Simulation summary

Si(100)-(2×1) with 0.5 ML NH$_{2}$ and 0.5 ML H (one of each on every dimer, NH$_{2}$ all on one side of the row), band of the scissor of NH2 bonded to Si (2 modes per cell) at the reacting site after the step N-H* + HfCl4 → N-HfCl3* + HCl, cell area 1.2 nm² | DFT (PBEsol) (remark: not checked against measurements; the product may have lower forms; rough, from few k-points) | IR intensity per cell summed over both in-plane directions 6.5 km/mol
α-cristobalite SiO2(101) with 4.9 single silanols per nm², band of the twist of CH2 bonded to C and N (mixed with the wag of CH2 bonded to C and N; the higher in wavenumber of 2 such; 2 modes per cell) at the reacting site after the step O-H* + Hf(NEtMe)4 → O-Hf(NEtMe)3* + HNEtMe, 1.6 nm² cell | r2SCAN+rVV10 (remark: not checked against measurements; the product may have lower forms) | absolute IR intensity A per cell (E-field perpendicular to the surface) 7.8 km/mol
β-Si3N4(0001) with 6.0 NH2 and 6.0 NH per nm², band of the Hf-N stretch of N bonded to two C and Hf (mixed with the torsion of CH3 bonded to N; one mode per cell) at the reacting site after the step N-H* + HfCp(NMe2)3 → N-Hf(C5H5)(NMe2)2* + HNMe2, 1.5 nm² cell | DFT (PBEsol) (remark: not checked against measurements; the product may have lower forms; less sure, as it couples to atoms that were held) | absolute IR intensity A per cell (E-field perpendicular to the surface) 0.8 km/mol
hydroxyl-covered (0001) face of alpha-Al$_{2}$O$_{3}$ with 15.3 bridged OH groups/nm², band of the bend of OH bonded to two Al (the lower in wavenumber of 2 such; 5 modes per cell), cell area 1.4 nm² | DFT (PBEsol) (remark: not checked against measurements; rough, from few k-points) | IR intensity per cell summed over both in-plane directions 2900 km/mol
hydrogen-terminated Ge(111) surface, band of the Ge-H stretch of GeH bonded to three Ge (one mode per cell) at the reacting site before the step AsH3(g) + H* → AsH2* + H2(g) (at a surface Ge atom), cell area 1.2 nm² | rev-vdW-DF2 (remark: not checked against measurements) | absolute IR intensity A per cell (E-field perpendicular to the surface) 24 km/mol
hydroxylated monoclinic HfO2(-111), with 2.3 terminal OH and 2.3 bridging OH per nm², band of the antisymmetric deformation of CH3 bonded to C (2 modes per cell) at the reacting site after the step O-H* + ZnEt2 → O-ZnEt* + C2H6, 1.3 nm² cell | r2SCAN+rVV10 (remark: not checked against measurements; the product may have lower forms) | absolute IR intensity A per cell (E-field perpendicular to the surface) 1.1 km/mol
AlN(10-10), with one F on each top Al and one H on each top N, band of the antisymmetric Al-N stretch of NH bonded to three Al (mixed with the skeletal bend at NH bonded to three Al; skeletal bend at Al bonded to F and three N; 7 modes per cell), cell area 0.9 nm² | r2SCAN+rVV10 (remark: not checked against measurements) | absolute IR intensity A per cell (E-field perpendicular to the surface) 1.7 km/mol